Simulation summary

| Compound | Case | Functional | Remark | Result |
|---|---|---|---|---|
| clean (-111)-oriented monoclinic ZrO2 surface | C atom (in C3H8N; bonded to 3 H and N) of the adsorbed product of the step Hf(NEtMe)4 → Hf(NEtMe)3* + NEtMe*, θ = 0.75 nm⁻² | r2SCAN ΔSCF on r2SCAN+rVV10 geometries | not checked against measurements; the product may have lower forms | core-level C 1s binding-energy shift (relative to C bonded to 3 H and N in gaseous Hf(NEtMe)4, a mean over 4 such atoms) -0.74 eV; initial-state part of the C 1s shift (relative to C bonded to 3 H and N in gaseous Hf(NEtMe)4, a mean over 4 such atoms) 0.41 eV; final-state (screening) part of the C 1s shift (relative to C bonded to 3 H and N in gaseous Hf(NEtMe)4, a mean over 4 such atoms) -1.15 eV |
| a-HfO2 with OH coverage of 6.7 nm⁻² | C atom (in C5HF6O2; bonded to O and 2 C; one of 2 alike) of reacted hexafluoroacetylacetone (enol) (split into C5HF6O2 (on Hf) and H (on O)), θ = 0.84 nm⁻² | PBEsol ΔSCF on r2SCAN+rVV10 geometries | not checked against measurements; one small patch, and a learned potential made the glass; other products may be lower; less sure, as electrons probably drifted into a level that the hole pulls down | core-level C 1s binding-energy shift (relative to C bonded to O and 2 C in gaseous Hhfac, a mean over 2 such atoms) -2.44 eV |
| hydroxylated α-Al2O3(0001), with 15.3 bridging OH per nm² | C atom (in C2H5Al; bonded to 2 H, C and Al) of the adsorbed product of the step O-H* + O-AlEt2* → (O)2AlEt* + C2H6 (earlier: AlEt3 monomer binds at O-H and loses Et as C2H6), coverage 0.73 per nm² | HSE06 ΔSCF on r2SCAN+rVV10 geometries | not checked against measurements; the product may have lower forms | core-level C 1s binding-energy shift (relative to C bonded to 2 H, C and Al in gaseous AlEt3) -1.55 eV |
| bare β-Si3N4(0001) | C atom (bonded to 3 H and C) of intact adsorbed Pt(MeCp)Me3, coverage 0.67 per nm² | PBEsol ΔSCF on r2SCAN+rVV10 geometries | not checked against measurements; the surface is metastable, as it has a lower form; partly dissociated, with a bond stretched by over 18%; at best metastable, as a reacted form is lower | core-level C 1s binding-energy shift (relative to C bonded to 3 H and C in gaseous Pt(MeCp)Me3) 0.32 eV |